DFT results

Compound; Symmetry; Method; Bulk modulus K [GPa]
Li4SnC4; P-3m1; DFT (r2SCAN); 59